Q: What does revPBE give for lutetium fluoride (10-10) in P-3m1 (6.7 Å thick film) (remark: doubtful: it includes the strain energy of another functional's geometry)?
A: The surface energy is 0.11 J/m².

Task: estimate the PET-OMAD-S+D3(BJ) (machine-learned potential) result for zinc-blende gallium nitride (110) (9.5 Å thick film).
Answer: surface energy 2.31 J/m²

Q: What does LDA give for NiCu<sub>2</sub> (100) in C2/m (11.4 Å thick film) (remark: doubtful: it includes the strain energy of another functional's geometry)?
A: The surface energy is 2.93 J/m².

Q: What does PBE give for TiSnSe<sub>4</sub> (110) in Imma (7.8 Å thick film) (remark: doubtful: it includes the strain energy of another functional's geometry)?
A: The surface energy is 0.16 J/m².

Task: estimate the PBE result for GeSiO<sub>4</sub> (010) in P2<sub>1</sub>2<sub>1</sub>2 (9.4 Å thick film).
Answer: surface energy 0.97 J/m²

Q: What does MACE-MPA-0 (machine-learned potential) give for Pt<sub>2</sub>SeTe<sub>3</sub> (010) in Cm (8.0 Å thick film)?
A: The surface energy is 0.70 J/m².

Q: What does PBEsol give for hafnium silicate (010) in Cmmm (16.4 Å thick film) (remark: doubtful: it includes the strain energy of another functional's geometry)?
A: The surface energy is 1.41 J/m².

Q: What does PBE give for the (111) surface of Au in Fm-3m (12.0 Å film)?
A: The surface energy is 0.68 J/m².
In experiments on Au (fcc, Fm-3m), the mean surface energy is 1.4 J/m².

Task: estimate the LDA result for RuCoAl<sub>2</sub> (110) in P4/mmm (8.2 Å thick film) (remark: doubtful: it includes the strain energy of another functional's geometry).
Answer: surface energy 2.60 J/m²

Task: estimate the PBE result for orthorhombic nickel monosilicide (100) in Pnma (15.3 Å thick film).
Answer: surface energy 2.15 J/m²

Q: What does r2SCAN give for Pt2Mo-type VNi<sub>2</sub> (001) (11.3 Å thick film) (remark: doubtful: it includes the strain energy of another functional's geometry)?
A: The surface energy is 2.99 J/m².

Task: estimate the r2SCAN result for the (110) surface of SiO2 in C2221 (4.4 Å film).
Answer: surface energy 0.67 J/m²
Measurements on SiO2 (amorphous) find a mean surface energy of 0.259 J/m² (296 K, surface in air, HF solution calorimetry).

Q: What does PBE give for the (010) surface of Zn4S2SeTe in Cm (10.1 Å film)?
A: The surface energy is 0.28 J/m².

Task: estimate the r2SCAN result for GaAlAs<sub>2</sub> (100) in Pmn2<sub>1</sub> (8.1 Å thick film) (remark: doubtful: it includes the strain energy of another functional's geometry).
Answer: surface energy 0.69 J/m²

Q: What does EAM (force field) give for W<sub>5</sub>Mo (010) in Cmmm (4.5 Å thick film)?
A: The surface energy is 2.49 J/m².

Q: What does PBE give for rhombohedral aluminum carbide (11-20) in R-3m (6.7 Å thick film)?
A: The surface energy is 1.77 J/m².